Computed values

amorphous 3:2:1 indium-gallium-zinc oxide, O atom (bonded to 1 In and 2 Ga; 1.73 Å from the defect) at an O vacancy holding one H (charge +1; as H on metal; the missing O was bonded to 1 In and 2 Ga; nearest metals Ga at 1.7 Å, Ga at 2.1 Å, In at 2.5 Å, Ga at 3.0 Å and Zn at 3.6 Å)
functional: r2SCAN
remark: such values missed their lab check; a learned potential made the glass
¹⁷O quadrupole coupling C_Q (eQV_zz/h): 6.83 MHz
electric field gradient asymmetry parameter: 0.39

amorphous Ga-Zn oxide (Ga:Zn = 2:1), O atom (bonded to 1 Ga and 2 Zn; to 1 Ga and 3 Zn without the defect; 3.46 Å from the defect) at interstitial H (charge -1; as H on metal; nearest metals Ga at 1.5 Å, Zn at 2.2 Å, Ga at 2.7 Å, Ga at 3.2 Å and Zn at 3.7 Å)
functional: LAK on r²SCAN geometries
remark: such values missed their lab check; a learned potential made the glass; usually not the lowest form at this charge
¹⁷O quadrupole coupling C_Q (eQV_zz/h): 4.06 MHz

amorphous indium gallium oxide with an atomic In:Ga ratio of 1:2, O atom (bonded to 1 In and 3 Ga; 2.86 Å from the defect) at an O vacancy holding two H (charge 0; as two H on metals; the missing O was bonded to 2 In and 1 Ga; nearest metals Ga at 1.9 Å, Ga at 2.7 Å, In at 2.9 Å, Ga at 3.2 Å and In at 3.3 Å)
functional: HSE06 on r²SCAN geometries
remark: such values missed their lab check; a learned potential made the glass
¹⁷O quadrupole coupling C_Q (eQV_zz/h): -2.08 MHz

amorphous indium gallium oxide with an atomic In:Ga ratio of 1:5, O atom (bonded to 3 Ga at 1.82 to 1.92 Å) (the lower in coupling of 2 such), non-defective cell, melt-quench realization 8
functional: LAK on r²SCAN geometries
remark: such values missed their lab check; a learned potential made the glass
¹⁷O quadrupole coupling C_Q (eQV_zz/h): 4.55 MHz

amorphous In-Ga-Zn oxide (In:Ga:Zn = 2:3:1), O atom (neighbours Ga at 1.99 Å (which has 5 O), Ga at 2.04 Å (5 O), In at 2.13 Å (4 O), In at 2.20 Å (6 O); 2.48 Å from the defect) at interstitial H (charge -1; as H on metal; nearest metals Ga at 1.7 Å, In at 1.9 Å, Ga at 2.8 Å, Ga at 3.0 Å and Ga at 3.0 Å)
functional: HSE06 on r²SCAN geometries
remark: such values missed their lab check; a learned potential made the glass; usually not the lowest form at this charge
¹⁷O quadrupole coupling C_Q (eQV_zz/h): 2.20 MHz
electric field gradient asymmetry parameter: 0.78

amorphous 1:4:1 indium-gallium-zinc oxide, O atom (bonded to 3 Ga; 3.14 Å from the defect) at an O vacancy (charge 0; the missing O was bonded to 3 In and 1 Ga; nearest metals Ga at 1.6 Å, In at 1.8 Å, In at 2.6 Å, In at 2.7 Å and Ga at 3.2 Å)
functional: LAK on r²SCAN geometries
remark: such values missed their lab check; a learned potential made the glass
¹⁷O quadrupole coupling C_Q (eQV_zz/h): 3.19 MHz

amorphous In2O3, O atom (bonded to 3 In at 2.12 to 2.16 Å), defect-free, quenched sample 7
functional: LAK on r²SCAN geometries
remark: such values missed their lab check; a learned potential made the glass
¹⁷O quadrupole coupling C_Q (eQV_zz/h): 3.40 MHz

amorphous In-Ga-Zn oxide (In:Ga:Zn = 2:1:3), O atom (bonded to 2 In and 1 Zn at 1.92 to 2.11 Å), defect-free, quenched sample 3
functional: LAK on r²SCAN geometries
remark: such values missed their lab check; a learned potential made the glass
¹⁷O quadrupole coupling C_Q (eQV_zz/h): 5.31 MHz

amorphous gallium zinc oxide with an atomic Ga:Zn ratio of 1:2, O atom (bonded to 4 Zn at 1.91 to 2.03 Å), non-defective cell, melt-quench realization 7
functional: r²SCAN with semicore states
remark: such values missed their lab check; a learned potential made the glass
¹⁷O quadrupole coupling C_Q (eQV_zz/h): -2.34 MHz

amorphous indium zinc oxide with an atomic In:Zn ratio of 2:1, O atom (bonded to 2 In and 2 Zn; 2.80 Å from the defect) at an O vacancy holding one H (charge -1; as H on metal; the missing O was bonded to 2 In and 2 Zn; nearest metals Zn at 1.8 Å, In at 1.8 Å, Zn at 2.3 Å, In at 2.3 Å and Zn at 3.3 Å)
functional: HSE06 on r²SCAN geometries
remark: such values missed their lab check; a learned potential made the glass; the structure isn't a minimum in HSE06; it may ionize in a larger cell; metals trap two of the electrons, and in HSE06 such forms are almost never as stable as charge +1
¹⁷O quadrupole coupling C_Q (eQV_zz/h): -1.72 MHz

amorphous Ga-Zn oxide (Ga:Zn = 5:1), O atom (bonded to 3 Ga; 2.58 Å from the defect) at interstitial H (charge -1; as a hydroxyl; nearest metals Zn at 2.5 Å, Ga at 2.5 Å, Zn at 2.6 Å, Ga at 2.8 Å and Ga at 3.0 Å)
functional: HSE06 on r²SCAN geometries
remark: such values missed their lab check; a learned potential made the glass; metals trap two of the electrons
¹⁷O quadrupole coupling C_Q (eQV_zz/h): 6.96 MHz

amorphous indium gallium oxide with an atomic In:Ga ratio of 2:1, O atom (bonded to 2 In and 2 Ga; 3.93 Å from the defect) at interstitial H (charge -1; as a hydroxyl; nearest metals In at 2.5 Å, Ga at 2.7 Å, In at 2.8 Å, In at 2.8 Å and Ga at 2.9 Å)
functional: HSE06 on r²SCAN geometries
remark: such values missed their lab check; a learned potential made the glass; it may ionize in a larger cell; metals trap two of the electrons, and in HSE06 such forms are almost never as stable as charge +1; includes a lasting rearrangement of the glass
¹⁷O quadrupole coupling C_Q (eQV_zz/h): -2.26 MHz

amorphous-phase Ga2O3, O atom (bonded to 3 Ga; 1.94 Å from the defect) at an O vacancy (charge +2; the missing O was bonded to 3 Ga; nearest metals Ga at 1.9 Å, Ga at 2.1 Å, Ga at 2.4 Å, Ga at 3.5 Å and Ga at 3.5 Å)
functional: r2SCAN
remark: such values missed their lab check; a learned potential made the glass
¹⁷O quadrupole coupling C_Q (eQV_zz/h): 5.79 MHz
electric field gradient asymmetry parameter: 0.57

amorphous gallium zinc oxide with an atomic Ga:Zn ratio of 1:5, O atom (bonded to 1 Ga and 3 Zn; 2.94 Å from the defect) at interstitial H (charge +1; as a hydroxyl; nearest metals Zn at 2.5 Å, Zn at 2.5 Å, Zn at 2.6 Å, Zn at 2.8 Å and Zn at 2.9 Å)
functional: LAK on r²SCAN geometries
remark: such values missed their lab check; a learned potential made the glass; includes a lasting rearrangement of the glass
¹⁷O quadrupole coupling C_Q (eQV_zz/h): -2.98 MHz

amorphous indium zinc oxide with an atomic In:Zn ratio of 1:5, O atom (bonded to 3 In and 1 Zn at 2.18 to 2.24 Å), non-defective cell, melt-quench realization 3
functional: r²SCAN with semicore states
remark: such values missed their lab check; a learned potential made the glass
¹⁷O quadrupole coupling C_Q (eQV_zz/h): -1.18 MHz

amorphous indium zinc oxide with an atomic In:Zn ratio of 1:2, O atom (neighbours Zn at 1.97 Å (which has 4 O), In at 2.07 Å (5 O), Zn at 2.10 Å (5 O), Zn at 2.41 Å (4 O); 2.37 Å from the defect) at an O vacancy (charge +2; the missing O was bonded to 2 In and 2 Zn; nearest metals Zn at 2.3 Å, Zn at 2.3 Å, In at 2.7 Å, In at 3.0 Å and Zn at 3.0 Å)
functional: HSE06 on r²SCAN geometries
remark: such values missed their lab check; a learned potential made the glass
¹⁷O quadrupole coupling C_Q (eQV_zz/h): 3.39 MHz
electric field gradient asymmetry parameter: 0.10

amorphous In-Ga-Zn oxide (In:Ga:Zn = 2:1:2), O atom (bonded to 1 Ga and 2 Zn; to 1 Ga and 3 Zn without the defect; 3.25 Å from the defect) at an O vacancy (charge +2; the missing O was bonded to 1 In, 1 Ga and 1 Zn; nearest metals Ga at 1.9 Å, Zn at 2.0 Å, In at 2.6 Å, Ga at 3.3 Å and Ga at 3.3 Å)
functional: r2SCAN
remark: such values missed their lab check; a learned potential made the glass; includes a lasting rearrangement of the glass
¹⁷O quadrupole coupling C_Q (eQV_zz/h): -4.17 MHz
electric field gradient asymmetry parameter: 0.76

amorphous 10:1:1 indium-gallium-zinc oxide, O atom (bonded to 3 In; 2.80 Å from the defect) at an O vacancy holding one H (charge +1; as H on metal; the missing O was bonded to 4 In; nearest metals In at 2.1 Å, In at 2.1 Å, In at 2.5 Å, In at 2.9 Å and Zn at 3.7 Å)
functional: LAK on r²SCAN geometries
remark: such values missed their lab check; a learned potential made the glass; the sign means little, as η is near 1
¹⁷O quadrupole coupling C_Q (eQV_zz/h): -2.75 MHz

amorphous indium zinc oxide with an atomic In:Zn ratio of 5:1, O atom (bonded to 4 In; 3.90 Å from the defect) at an O vacancy (charge +2; the missing O was bonded to 4 In; nearest metals In at 2.3 Å, In at 2.7 Å, In at 2.7 Å, In at 2.8 Å and In at 3.4 Å)
functional: r2SCAN
remark: such values missed their lab check; a learned potential made the glass
¹⁷O quadrupole coupling C_Q (eQV_zz/h): -2.95 MHz
electric field gradient asymmetry parameter: 0.14

amorphous 5:1:3 indium-gallium-zinc oxide, O atom (bonded to 2 In and 1 Zn; 3.65 Å from the defect) at interstitial H (charge +1; as a hydroxyl; nearest metals In at 2.5 Å, Ga at 2.5 Å, Zn at 2.9 Å, In at 2.9 Å and In at 3.1 Å)
functional: r2SCAN
remark: such values missed their lab check; a learned potential made the glass; includes a lasting rearrangement of the glass
¹⁷O quadrupole coupling C_Q (eQV_zz/h): 5.72 MHz
electric field gradient asymmetry parameter: 0.59

amorphous 5:1:6 indium-gallium-zinc oxide, O atom (bonded to 1 In and 3 Zn; 3.67 Å from the defect) (the higher in coupling of 2 such) at interstitial H (charge +1; as a hydroxyl; nearest metals Zn at 2.2 Å, In at 2.5 Å, Zn at 2.5 Å, In at 2.5 Å and In at 2.6 Å)
functional: HSE06 on r²SCAN geometries
remark: such values missed their lab check; a learned potential made the glass
¹⁷O quadrupole coupling C_Q (eQV_zz/h): 1.74 MHz